DFT results

When the (100) face of TiPtSi2 (titanium platinum silicide) [No. 31] (slab thickness = 8.0 Å) is calculated with r2SCAN+SOC (remark: doubtful: it includes the strain energy of another functional's geometry), the surface energy per unit area is 1.15 J/m².
When the (100) face of intermetallic CaRhBi [No. 62] (slab thickness = 3.6 Å) is calculated with PET-OMat-S (machine-learned potential), the surface energy per unit area is 0.61 J/m².
When the (10-10) face of Pd6SnSb2 (palladium tin antimonide) [No. 189] (slab thickness = 12.9 Å) is calculated with HSE06 (remark: doubtful: it includes the strain energy of another functional's geometry), the surface energy per unit area is 1.05 J/m².
When the (101) face of intermetallic Sc2HfRu3 [No. 123] (slab thickness = 9.1 Å) is calculated with GGA-PBEsol, the surface energy per unit area is 2.56 J/m².
We ran rev-vdW-DF2 on the (010) surface of Pt2Cu [Cmcm] (11.5 Å film) and found that its surface energy per unit area is 2.42 J/m².
When the (110) surface of TiNb [P4/mmm] (7.2 Å film) is calculated with PET-OMAD-S (machine-learned potential), the surface energy per unit area is 1.82 J/m².
When the (110) surface of WMo2Cr [P4/mmm] (8.7 Å film) is calculated with MS-PBEl (remark: doubtful: it includes the strain energy of another functional's geometry), the surface energy per unit area is 3.16 J/m².
When the (001) face of WSi2O6 [No. 15] (slab thickness = 4.8 Å) is calculated with r²SCAN, the surface energy per unit area is 1.46 J/m².
We ran Stillinger-Weber (force field) on the (11-20) face of Cd3S2Te [No. 156] (slab thickness = 10.7 Å) and found that its surface energy per unit area is 0.71 J/m².
We ran PET-OMat-S (machine-learned potential) on the (10-10) face of intermetallic ScRh4Ga3 [No. 166] (slab thickness = 5.0 Å) and found that its surface energy per unit area is 1.61 J/m².
We ran GGA-PBEsol on the (100) face of intermetallic Ir4CuGa3 [No. 139] (slab thickness = 8.5 Å) and found that its surface energy per unit area is 1.94 J/m².
We ran HSE06 on the (100) face of Cd3Zn2S5 (cadmium zinc sulfide) [No. 44] (slab thickness = 4.0 Å) and found that its surface energy per unit area is 0.32 J/m².
When the (010) surface of Ca2AuGe2 [C2/m] (8.9 Å film) is calculated with HSE06 (remark: doubtful: it includes the strain energy of another functional's geometry), the surface energy per unit area is 1.04 J/m².
When the (11-20) face of Pt2PdSi4 (platinum palladium silicide) [No. 166] (slab thickness = 9.6 Å) is calculated with HISS (remark: doubtful: it includes the strain energy of another functional's geometry), the surface energy per unit area is 1.34 J/m².
When the (001) face of intermetallic MnGa12 [No. 204] (slab thickness = 3.7 Å) is calculated with HSE06 (remark: doubtful: it includes the strain energy of another functional's geometry), the surface energy per unit area is 0.51 J/m².
When the (010) face of K2AgAuS2 (potassium silver gold sulfide) [No. 12] (slab thickness = 12.6 Å) is calculated with r²SCAN, the surface energy per unit area is 0.21 J/m².
We ran r²SCAN on the (110) surface of Ti3Ru2Pt [P4/mmm] (4.4 Å film) and found that its surface energy per unit area is 2.01 J/m².
When the (110) face of intermetallic Ti2Ru3Ni2Al3 [No. 99] (slab thickness = 4.3 Å) is calculated with HSE06 (remark: doubtful: it includes the strain energy of another functional's geometry), the surface energy per unit area is 2.37 J/m².
When the (101) face of Nb4BSi [No. 124] (slab thickness = 5.7 Å) is calculated with HSE06 (remark: doubtful: it includes the strain energy of another functional's geometry), the surface energy per unit area is 2.90 J/m².
When the (11-20) face of intermetallic LaPdAuIn [No. 160] (slab thickness = 4.7 Å) is calculated with r2SCAN+SOC (remark: doubtful: it includes the strain energy of another functional's geometry), the surface energy per unit area is 0.94 J/m².
We ran vdW-DF-cx on the (100) face of intermetallic NiIn3 [No. 136] (slab thickness = 10.1 Å) (remark: doubtful: it includes the strain energy of another functional's geometry) and found that its surface energy per unit area is 0.93 J/m².
We ran r2SCAN+rVV10 on the (010) face of HgZn4SeTe4 [No. 8] (slab thickness = 4.3 Å) and found that its surface energy per unit area is 0.33 J/m².
When the (100) face of intermetallic CaAu2GaAl [No. 129] (slab thickness = 8.6 Å) is calculated with rev-vdW-DF2 (remark: doubtful: it includes the strain energy of another functional's geometry), the surface energy per unit area is 1.04 J/m².
When the (11-20) surface of In5NP2Sb2 [R3m] (4.2 Å film) is calculated with r²SCAN, the surface energy per unit area is 0.28 J/m².
We ran r2SCAN+SOC on the (100) face of intermetallic SrPtGa3 [No. 107] (slab thickness = 10.9 Å) (remark: doubtful: it includes the strain energy of another functional's geometry) and found that its surface energy per unit area is 0.98 J/m².
We ran HSE06 on the (100) surface of YTiIr2Al [I-4m2] (6.0 Å film) (remark: doubtful: it includes the strain energy of another functional's geometry) and found that its surface energy per unit area is 1.68 J/m².
When the (10-10) surface of La6AlSb2 [P-62m] (14.7 Å film) is calculated with optB88-vdW (remark: doubtful: it includes the strain energy of another functional's geometry), the surface energy per unit area is 0.87 J/m².
We ran HSE06 on the (100) surface of YRh2As2 [P4/nmm] (4.2 Å film) (remark: doubtful: it includes the strain energy of another functional's geometry) and found that its surface energy per unit area is 1.10 J/m².
When the (001) surface of ZrVGe [I4/mmm] (14.4 Å film) is calculated with PET-MAD-S 1.6 (machine-learned potential), the surface energy per unit area is 1.72 J/m².
When the (100) face of intermetallic V4Pd [No. 69] (slab thickness = 6.1 Å) is calculated with MEAM (force field), the surface energy per unit area is 2.45 J/m².
We ran HSE06 on the (110) surface of YAg2Al [Fm-3m] (9.5 Å film) (remark: doubtful: it includes the strain energy of another functional's geometry) and found that its surface energy per unit area is 1.16 J/m².
We ran r²SCAN on the (110) face of In2PAs [No. 123] (slab thickness = 11.1 Å) and found that its surface energy per unit area is 0.39 J/m².